Simulation summary

* MoPd (P4/nmm, #129), NSP calculation: DFT (r2SCAN) crystal density 11.09 g/cm3, total DOS at the Fermi energy 0.66 per eV per atom
* TlBa2NbO6 (Fm-3m, #225): hybrid DFT (HSE06) theoretical energy gap 3.74 eV
* ErOF (P21/c): DFT (r2SCAN) atomic volume 13.6 A^3/atom
* Ti3W2Si3 (P63/mcm): DFT (r2SCAN) atomic volume 15.1 A^3/atom
* RbVN2 (I-42d): hybrid DFT (HSE06) theoretical lowest direct bandgap 1.54 eV
* SrCa2O2(O2) (P4/nmm, #129): DFT (r2SCAN) crystal density 3.94 g/cm3, energy above the lowest-energy combination of other phases 38 meV/atom, cohesive energy per atom 5.17 eV atom⁻¹
* SrPdO3 (P63cm, #185): r²SCAN+rVV10 total magnetic moment per atom 0.00 Bohr magnetons per atom
* RuAl2 (I4/mmm): DFT (r2SCAN) crystal density 6.26 g/cm3, energy above the lowest-energy combination of other phases 20 meV/atom, cohesive energy per atom 5.24 eV atom⁻¹; vs observed: RuAl2 (Fddd): density 6.206 g/cm³ (X-ray)
* Bi26MnThAsSe18S2 (P1, #1): r²SCAN+rVV10 atomic volume 30.4 A^3/atom
* BaNb2O4 (Pbcm, #57), gap: HSE06, wavelength: 589, thickness: 500: r²SCAN with independent particles and HSE06's gap polarization anisotropy of the absorption onset 0.27 eV, absorption coefficient at 589 nm 13.64 per μm, theoretical maximum solar cell efficiency for a film 500 nm thick 27.2 %, IPA optical dielectric constant 7.76
* TlMoS2 (P63/mmc), face: (0 0 1): a learned potential, on slabs that it relaxed and DFT didn't area-weighted surface energy of the Wulff shape (MLIP-relaxed slabs, no DFT relaxation) 0.65 J m⁻², area fraction of the dominant facet family in the Wulff shape (MLIP-relaxed slabs, no DFT relaxation) 54 %, Wulff shape flatness (MLIP-relaxed slabs, no DFT relaxation) 2.44, equilibrium morphology elongation (slabs optimised with an ML potential, not with DFT) 1, sphericity Ψ of the Wulff construction from slabs optimized with a machine-learned interatomic potential and not with DFT 0.81, Wulff area fraction of {001} from slabs relaxed with a machine-learned potential and not with DFT 54 %
* gallium(II) sulfide (P42/m, #84): r²SCAN+rVV10 modulus of rigidity 9 GPa, Young's modulus (Y) 23 GPa
* K8Sr8PbSn7HCl38F (P1, #1): DFT (r2SCAN) total magnetic moment per atom 0.00 Bohr magnetons per atom
* CsK2In2AlSe6 (I4cm, #108): r²SCAN+rVV10 formation energy -1.17 eV atom⁻¹
* Rh2Pt6P3 (I41md, #109): DFT (r2SCAN) atomic volume 15.0 A^3/atom
* RbY2AsS2 (P-3m1, #164): hybrid DFT (HSE06) theoretical lowest direct bandgap 2.35 eV, theoretical band gap in the presence of spin-orbit coupling 1.27 eV